Simulation summary

[r2SCAN meta-GGA] Pt2SnSi in Pmn21 (remark: doubtful: it includes the strain energy of another functional's geometry): E_f = -0.59 eV per atom
[DFT-LDA] AuScO2 in P6_3/mmc (remark: doubtful: it includes the strain energy of another functional's geometry): E_f = -2.52 eV per atom
[revPBE] (111) bcc elemental iron surface, 14.6 Å film: magnetization M = 2.24 Bohr magnetons per atom
[PET-OMat-S (machine-learned potential)] CdHg2Te3 in C2, Cu_Hg defect, 1 in 8: energy of substitution = 0.60 eV